low-density amorphous structure of InGaZnO₄ at 4.75 grams per cubic centimetre, Ga atom (bonded to 4 O at 1.80 to 1.90 Å), no defects, quench #2 by HSE06 on r2SCAN geometries (remark: such values missed their lab check; a learned potential made the glass) → gallium-71 quadrupolar coupling C_Q 20.9 MHz
free-standing (001) slab of monoclinic (P21/c) Hf₀.₅Zr₀.₅O₂ with 6 cation layers, alternating Hf/Zr planes, under -1.5% in-plane biaxial strain, no adsorbates by HSE06 on r2SCAN+rVV10 geometries (remark: not checked against measurements; the k-mesh can miss a band edge) → depth of the bulk conduction band minimum below the higher of the two surface vacuum levels 3.16 eV, EA (bulk band edge, lower-vacuum-level surface) 3.05 eV
clean (100) surface of TiN, surface Ti atom (bonded to 5 N, and to Cl of the adsorbate; 0.1 Å below the adsorbate-free surface's top heavy atom; one of 3 alike) beside reacted Si(nPr)Cl3 (split into C3H7Cl2Si (on Ti) and Cl (on Ti)), surface concentration Γ = 0.86 nm⁻² by r2SCAN on r2SCAN+rVV10 geometries (remark: other products may be lower) → Bader atomic charge q(Ti) in the electronic ground state 1.87 e, Q_Bader of Ti (final state, incl. core-hole charge) 1.49 e, range (max − min) of Ti 2p3/2 shifts over like atoms in the initial-state approximation 0.30 eV
wurtzite-structure AlN with 16.7% of its cation sites occupied by In, (0001) film, in-plane biaxial strain -3%, a single quasi-random Al₄₀In₈N₄₈ configuration, best (lowest) unconstrained path found for reversing P in 48 f.u. by HSE06 on r2SCAN+rVV10 geometries (remark: not checked against measurements) → ferroelectric switching energy barrier 103.3 meV per formula unit
amorphous In-Ga-Zn oxide (In:Ga:Zn = 1:4:1), Ga atom (neighbours O at 1.83, 1.86 and 1.89 Å; H at 1.56 Å; nearest metal Zn at 2.99 Å; 1.56 Å from the defect) at interstitial H (charge -1; as H on metal; nearest metals Ga at 1.6 Å, Ga at 2.5 Å, In at 2.7 Å, Ga at 2.9 Å and Ga at 3.4 Å) by HSE06 ΔSCF on r2SCAN geometries (remark: not checked against measurements; a learned potential made the glass; usually not the lowest form at this charge; without the cell's charged background, about 0.2 eV higher per unit of positive charge) → Ga 2p core-level binding energy shift relative to the Ga average in the defect-free film -0.41 eV
C at the Σ5 (310)[001] symmetric tilt grain boundary in bcc W, one solute atom per 0.79 nm² by RPBE (remark: only its sign in r2SCAN was checked against measurements) → Rice-Wang change in cleavage work per impurity atom (negative when embrittling), impurity at its minimum-energy site on either cleaved surface -0.52 eV
diamond cubic Si (space group Fd-3m), N on Si's site next to Sn on Si's site, in its lowest form at each charge by HSE06 → (+1/0) charge transition level above the VBM at -1.5% hydrostatic volume change 0.704 eV, (+1/0) charge transition level above the VBM at +1.5% hydrostatic volume change 0.676 eV, charge transition level ε(+1/0) relative to the VBM at -2% biaxial strain in the (001) plane, most favorable defect orientation 0.590 eV, charge transition level ε(+1/0) relative to the VBM at +2% biaxial strain in the (001) plane, most favorable defect orientation 0.479 eV, defect level E(+1/0) − Ev in the most stable orientation, uniaxially stressed along [110] to -1% strain 0.591 eV, defect level E(+1/0) − Ev in the most stable orientation, uniaxially stressed along [110] to +1% strain 0.609 eV
polar orthorhombic HfO₂ with both Si substitution (6.25% of cation sites) and uncompensated O-site vacancies (1.56% of O sites), unstressed, a single quasi-random Hf₃₀Si₂O₆₃ supercell, uniform P reversal in which polar and spacer layers trade places by HSE06 on r2SCAN+rVV10 geometries (remark: not checked against measurements; may be too low, as this method's own top may lie elsewhere; another path to the same state is lower) → ferroelectric switching energy barrier 26.8 meV per formula unit
transition state for formation of AlH(SiH₃)(CH₃) and CH₄ from AlH(CH₃)₂ and SiH₄ by homogeneous vapor-phase silylation, reaction path with 2S+1 = 1 by ωB97X-D3(BJ) → bond-breaking Al···C distance 2.12 angstrom, Mayer bond index of the breaking Al···C bond 0.65, bond-breaking H···Si distance 1.89 angstrom, Mayer bond index of the breaking H···Si bond 0.37, length of the forming Al–Si bond 2.61 angstrom, Mayer bond index for the forming Al-Si bond 0.46
V_N near the SiO₂/Si₃N₄ interface, layer: amorphous Si₃N₄, distance from interface 1: 0.7 Å, bonded atoms: 3 Si by HSE06 (remark: one site in one model; a metastable level; this method missed its lab check) → (0/-1) charge transition level above the VBM of amorphous Si₃N₄ 2.78 eV, E_CBM(a-Si₃N₄) − ε(0/-1) 1.67 eV, (0/-1) charge transition level above the VBM of amorphous SiO₂ 5.20 eV, E_CBM(a-SiO₂) − ε(0/-1) 2.28 eV
gas-phase dissociation Sc(OMe)⁺ → Sc⁺ + OCH3 by ωB97M-V//ωB97X-D3(BJ) (remark: not checked against measurements; unsure, as CCSD(T) disagrees) → fragmentation energy at 0 K 4.69 eV
F at the Ir(111)/TaN(0001) coincidence interface with Ta-terminated WC-type TaN, solute coverage 1 atom per 1.02 nm², 16:13 coincidence cell, 13.9° rotation, TaN strained 2.7% and 2.7% by GGA-PBEsol (remark: the same calculation in r2SCAN missed its lab check; an idealized interface, with no sites tried inside the TaN; the conductor would break within itself first) → ΔW_sep per solute atom (Rice-Wang), solute on the TaN fracture surface, negative for embrittlement -2.97 eV